## Zr2TiNi [P4mm]
MACE-MPA-0 (machine-learned potential) results
compression modulus: 106 GPa